Crystal  Symmetry  System  Theory  Remark  Result
CdI2-type silicon disulfide  -  -  rMS-RPBEl  -  hole effective mass (harmonic mean over directions) 0.501 m_e
sodium tetrathiotantalate  I-42m, tetragonal  -  r2SCAN  -  hole effective mass (harmonic mean over directions) 3.628 m_e
CdMgSe2TeZn  Cmc21, orthorhombic  -  PBEsol+D3  -  hole effective mass (harmonic mean over directions) 0.279 m_e
Pb3S5Zn2  C2/m, monoclinic  -  rev-vdW-DF2  -  hole effective mass (harmonic mean over directions) 0.307 m_e
ZnTiO3  Cmc21  -  r2SCAN  -  hole effective mass (harmonic mean over directions) 1.828 m_e
KLuO2  P63/mmc, hexagonal  -  optPBE-vdW  -  hole effective mass (harmonic mean over directions) 1.234 m_e
Sc2InAlN4  P4/mmm  -  EV93  -  hole effective mass (harmonic mean over directions) 0.325 m_e
In2O5Zn2  R3m, rhombohedral  -  PBEsol  -  hole effective mass (harmonic mean over directions) 1.776 m_e; isotropic shear modulus μ (Hill approximation) 45.26 GPa; polycrystalline Young's modulus (Hill) 123.2 GPa; second-order elastic constant C11 224.8 GPa; second-order elastic constant C12 151.9 GPa
AuS2Sb  P-1, triclinic  -  LDA  -  hole effective mass (harmonic mean over directions) 0.466 m_e
Al2AsGaIn2P4  Imm2, orthorhombic  -  r2SCAN  -  hole effective mass (harmonic mean over directions) 0.343 m_e; mixing energy relative to In2Al3P4As and In2Ga3P4As in the Imm2 structure -3.105 meV atom⁻¹
Au3Na2RbSb2  R-3m, rhombohedral  -  HSE06  -  hole effective mass (harmonic mean over directions) 0.202 m_e
La4Cs4Se3STe4  R3m  -  PBEsol  -  hole effective mass (harmonic mean over directions) 0.556 m_e; isotropic shear modulus μ (Hill approximation) 16.67 GPa; polycrystalline Young's modulus (Hill) 42.34 GPa; second-order elastic constant C11 54.25 GPa; second-order elastic constant C12 17.28 GPa; second-order elastic constant C13 20.16 GPa
Cs2O3S  P-3m1, trigonal  -  r2SCAN  -  hole effective mass (harmonic mean over directions) 2.349 m_e
HgI2  I41/amd  sheet, 2 layers  r²SCAN+D3(BJ)  -  hole effective mass (harmonic mean over directions) 0.875 m_e
Ga2SiSe  I-42d  -  PBEsol  -  hole effective mass (harmonic mean over directions) 0.167 m_e; isotropic shear modulus μ (Hill approximation) 33.28 GPa; polycrystalline Young's modulus (Hill) 84.94 GPa; second-order elastic constant C11 92.36 GPa; second-order elastic constant C12 50.42 GPa; second-order elastic constant C13 46.90 GPa
Br2CsORb3  Immm, orthorhombic  -  r2SCAN  doubtful  hole effective mass (harmonic mean over directions) 0.942 m_e
HfLa2MgO6  R-3, rhombohedral  -  vdW-DF-C09  -  hole effective mass (harmonic mean over directions) 1.070 m_e
BaSe3Sr3Te  Immm, orthorhombic  -  PBEsol  -  hole effective mass (harmonic mean over directions) 0.371 m_e; isotropic shear modulus μ (Hill approximation) 24.92 GPa; polycrystalline Young's modulus (Hill) 62.18 GPa; highest Γ-point phonon frequency of the simulation cell 162.0 cm⁻¹; mixing energy relative to Ba4Se3Te and Sr4Se3Te in the I4/mmm structure 22.31 meV atom⁻¹; polycrystalline Poisson's ratio ν (Hill average) 0.248
AsF5Fr2O  I4mm, tetragonal  -  r2SCAN  doubtful  hole effective mass (harmonic mean over directions) 2.829 m_e
Al3AsB2P4  Cm, monoclinic  -  r²SCAN-L  doubtful  hole effective mass (harmonic mean over directions) 0.359 m_e
At2Cs2ORb2  I4/mmm, tetragonal  -  r2SCAN  doubtful  hole effective mass (harmonic mean over directions) 1.640 m_e
Mo2S2SeTe  Pm, monoclinic  2D sheet, 3-layer slab  r2SCAN  doubtful: the gap is so narrow that the bands may be inverted  hole effective mass (harmonic mean over directions) 2.865 m_e
Cl4O2Pd3Pt  C2/m, monoclinic  -  HSE06  -  hole effective mass (harmonic mean over directions) 1.608 m_e; mixing energy relative to Pd2OCl2 and Pt2OCl2 in the I41/amd structure -1.267 meV atom⁻¹
ZrTeHI  R3m  -  r²SCAN-L  -  hole effective mass (harmonic mean over directions) 0.728 m_e
GeMg2O8Si2  C2/m, monoclinic  -  r2SCAN  doubtful  hole effective mass (harmonic mean over directions) 6.244 m_e
BiGaHf2Pt2  I-42d, tetragonal  -  r²SCAN+D3(BJ)-ATM  -  hole effective mass (harmonic mean over directions) 0.347 m_e
BeZn2SeTe2  P3m1  -  LDA  -  hole effective mass (harmonic mean over directions) 0.221 m_e
TeP2O6F2  P-3  -  HLE16  -  hole effective mass (harmonic mean over directions) 2.858 m_e
O2SeSr4Te  Amm2, orthorhombic  -  PBEsol  -  hole effective mass (harmonic mean over directions) 0.424 m_e; highest Γ-point phonon frequency of the simulation cell 390.9 cm⁻¹
strontium diphosphate  C2/m, monoclinic  -  r2SCAN  doubtful  hole effective mass (harmonic mean over directions) 2.751 m_e
CdSnWO6  P42nm  -  LDA  -  hole effective mass (harmonic mean over directions) 2.021 m_e
Ra2CaWO6  Fm-3m  -  r2SCAN  doubtful  hole effective mass (harmonic mean over directions) 2.408 m_e